Simulation summary

formula	symmetry	system	lab value	method	remark	result
LaMgIO6	P312	temperature: 300	-	Boltzmann equation in r2SCAN	-	avg. lattice thermal conductivity (LTC) at 300 K with the r2SCAN meta-GGA 6.3 W m-1 K-1; r2SCAN BTE phonon thermal conductivity κ_ph in the direction of poorest heat conduction at 300 K 6.22 W m-1 K-1; max/min LTC anisotropy at 300 K (DFT-r2SCAN + BTE) 1.03; average phonon broadening relative to mode frequency at 300 K from the BTE with the r2SCAN functional 1.42 %; relative coherence contribution to the lattice thermal conductivity at 300 K (BTE, r2SCAN) 3.00 %
Co₂AlGe₂	P3̄m1, trigonal	-	-	r2SCAN+rVV10	-	volumetric mass density 7.34 g cm⁻³; atomisation energy per atom 4.56 eV atom⁻¹; N(E_F) 0.35 per eV per atom
YInS₂	R3̄m, rhombohedral	-	-	HSE06 with spin-orbit coupling where it matters, at 300 K	-	conduction-band DOS effective mass from HSE06 2.00 mₑ
ScTi₄Ni₄CuSi₅	R3m, rhombohedral	temperature: 300	-	Boltzmann equation in PET-MAD, on a structure that the potential relaxed and DFT didn't	-	mean phonon thermal conductivity κ_ph at 300 K from the Peierls-Boltzmann equation with a learned interatomic potential 17.71 W m-1 K-1; lattice contribution to the thermal conductivity at 300 K, maximum over all directions (Boltzmann transport, machine-learnt potential) 20.42 W m-1 K-1; lattice thermal conductivity along the least conductive direction at 300 K (BTE, machine-learned potential) 12.29 W m-1 K-1; MLIP-based Boltzmann-transport lattice thermal conductivity anisotropy (highest/lowest direction) at 300 K 1.66; average isotopically pure lattice thermal conductivity at 300 K (BTE, machine-learning potential) 18.56 W m-1 K-1; average phonon broadening relative to mode frequency at 300 K from the BTE with a machine-learning force field 0.48 %
TaRu7	P-6m2	-	-	DFT-r2SCAN	-	volume 14.0 Å3/atom
lambda-lanthanum orthoborate	-	temperature: 300	-	DFT-r2SCAN	-	largest eigenvalue of κ_lat (r2SCAN, phonon BTE, T = 300 K) 4.34 W m-1 K-1; isotopically pure average lattice thermal conductivity at 300 K (r2SCAN, BTE) 4.57 W m-1 K-1; four-phonon scattering rate of heat-carrying phonons normalized to their total rate at 300 K (Boltzmann equation, r2SCAN functional) 6.0 %; r2SCAN BTE mean free path Λ_50 at 50% thermal conductivity accumulation at 300 K 17.1 nm; a-axis lattice thermal conductivity at 300 K (r2SCAN, phonon BTE) 4.16 W m-1 K-1; κ_L along b at 300 K (r2SCAN, phonon BTE) 4.04 W m-1 K-1
Mg3VS4	Pm-3m	temperature: 300, grain: 20	-	Boltzmann equation in r2SCAN+rVV10	-	average phonon broadening relative to mode frequency at 300 K from the BTE with the r2SCAN functional 0.98 %; relative coherence contribution to the lattice thermal conductivity at 300 K (BTE, r2SCAN) 1.84 %
Au₂Cd₃	P4₁32, cubic	-	-	a learned potential, on a structure that the potential relaxed and DFT didn't	-	volume of the MLFF-optimized structure without DFT optimization 18.85 Å3/atom; MLIP formation energy (MLIP-relaxed structure, no DFT relaxation) -0.140 eV atom⁻¹; MLIP energy above competing phases (MLIP-relaxed structure, no DFT relaxation) 56 meV atom⁻¹
Heusler Rh₂MnSn	-	-	saturation moment per atom = 0.775 μB (L2_1)	DFT-r2SCAN	the magnetic order is undecided	largest atom-resolved magnetic moment 4.09 Bohr magnetons; magnetization 0.00 T; spin polarization ratio at the Fermi energy (absolute value) 0.00 %
InGaN₂	Pmc2₁, orthorhombic	temperature: 300	-	r2SCAN+rVV10	-	c-axis lattice thermal conductivity at 300 K from the Boltzmann transport equation with r2SCAN 69.08 W m-1 K-1
NaSiB₃	R3̄m, rhombohedral	wavelength: 355, thickness: 2000, diameter: 50, bias: 3, gap: HSE06, bands: semilocal, shift: -0.2	-	HSE06, with a shift set by hand	with an input set by hand	calculated band gap energy E_g of the photodiode material 3.20 eV
Mn₂NH	R3̄m, rhombohedral	-	-	DFT-r2SCAN	-	largest atom-resolved magnetic moment 3.11 Bohr magnetons; magnetization 0.00 T; spin polarization ratio at the Fermi energy (absolute value) 0.00 %; energetic preference for ferromagnetism over the lowest-lying alternative ordering -234 meV per magnetic atom
Hg2MoO4	P2/c	(110) surface	-	DFT-r2SCAN	-	surface energy γ 0.19 J/m2
lutetium trichloride	R3̄c, rhombohedral	-	-	r2SCAN0	-	magnetic moment 0.00 μB/atom
KLiLu₂O₄	R3m, rhombohedral	compare: mixture	-	PBEsol against the same mixture relaxed again	-	PBEsol energy relative to the mixture of competing phases 37 meV atom⁻¹
HfB₂O₅	Pbcn, orthorhombic	-	-	DFT-r2SCAN	-	volume 11.5 Å3/atom
Ba₂SiP₄	I4̄2d, tetragonal	-	-	r2SCAN+rVV10	-	G-modulus 32 GPa; Young's modulus 80 GPa
(116) Ca₂ScPt₇P₃ surface	I4̄m2, tetragonal	-	-	DFT-r2SCAN	-	E_vac − E_F 4.38 eV
SmHgW₂O₈	P1̄, triclinic	-	-	DFT-r2SCAN	-	volume 15.5 Å3/atom
KMn4O8	Cm	element: K	-	r2SCAN, harmonic	-	1D u_rms(K) at 298 K (r2SCAN) 0.155 Å
2H-copper scandium oxide	-	temperature: 300	-	DFT-r2SCAN	-	four-phonon scattering rate of heat-carrying phonons normalized to their total rate at 300 K (Boltzmann equation, r2SCAN functional) 11.7 %; r2SCAN BTE mean free path Λ_50 at 50% thermal conductivity accumulation at 300 K 107.2 nm
BaPt	Fm3̄m, cubic	-	-	r2SCANh	-	magnetic moment 0.00 μB/atom
InGa₃O₄(OH)₄	Pm, monoclinic	-	-	DFT-r2SCAN	-	volumetric mass density 5.40 g cm⁻³; energy relative to competing phases 21 meV atom⁻¹; atomisation energy per atom 4.33 eV atom⁻¹
Cs₃GaO₃	C2/m, monoclinic	-	-	r2SCAN+U	-	volumetric mass density 5.25 g cm⁻³
AgCuMgAlSe₄	I4̄, tetragonal	-	-	r2SCAN+rVV10	the magnetic order is undecided	magnetic moment 0.09 μB/atom
antiperovskite Ni₃ZnN	-	-	-	DFT-r2SCAN	-	volumetric mass density 8.21 g cm⁻³; energy relative to competing phases -8 meV atom⁻¹; atomisation energy per atom 4.22 eV atom⁻¹; N(E_F) 0.48 per eV per atom
ScAl7P8	P-4m2	-	-	r2SCANh	-	high-frequency dielectric constant 7.22; lowest zone-centre optical mode frequency 48 cm⁻¹; maximum phonon frequency ω_max at Γ (with NAC) 499 cm⁻¹
MgZn₇O₈	P3m1, trigonal	-	-	DFT-HSE06	-	lattice thermal conductivity along the a axis at 300 K from the Boltzmann transport equation with HSE06 33.26 W m-1 K-1; b-axis lattice thermal conductivity at 300 K (HSE06, phonon BTE) 33.26 W m-1 K-1; component of the lattice thermal conductivity tensor along c at 300 K (DFT-HSE06, BTE) 37.25 W m-1 K-1; thermal-conductivity-weighted median phonon mean free path at 300 K from HSE06 BTE calculations 205.3 nm; directionally averaged lattice thermal conductivity κ_L of the isotopically pure crystal at 300 K from the HSE06 phonon BTE 37.24 W m-1 K-1; HSE06-BTE ratio of four-phonon to total scattering for heat-conducting modes at T = 300 K 9.0 %
Li₁₅Al₂N₂	P3m1, trigonal	-	-	DFT-r2SCAN	-	ratio of the two largest principal plasma energies (smaller/larger) 1; flat-surface solar absorptance 8 %; visible light transmittance of a film 10 nm thick 82 %; Q_LSP (−ε′/ε″) at 800 nm 11.18; reflectivity at 800 nm 96 %; polarised reflectance contrast ΔR at 800 nm 1 points
Ni₂VO₄F	P2₁/c, monoclinic	-	-	r2SCAN+U	-	largest atom-resolved magnetic moment 1.70 Bohr magnetons; magnetization 0.00 T; energetic preference for ferromagnetism over the lowest-lying alternative ordering -9.1 meV per magnetic atom
CaScGaO₄	Pnma, orthorhombic	-	-	DFT-HSE06	-	volume 11.0 Å3/atom
tin sesquiselenide	R3̄m, rhombohedral	-	-	vdW-DF-cx	-	E_f -0.38 eV atom⁻¹